2H-MoS2 (P63/mmc) substitutionally doped with oxygen to 7.7×10²⁰ cm⁻³ (2.08% of the sulfur sites), bulk layered host at its undoped r2SCAN+rVV10 lattice constants, regularly spaced neutral dopants, without spin-orbit effects by r2SCAN on r2SCAN+rVV10 geometries (remark: not checked against measurements) → conduction band edge shift ΔEc on doping (lowest split level) -0.019 eV, lowest-sublevel spectral weight of the split conduction band minimum (CBM) 9 %, change in energy on doping of the second-lowest level arising from the conduction band edge splitting 0.036 eV, fraction of conduction-band-edge spectral weight in the second lowest of the split levels 88 %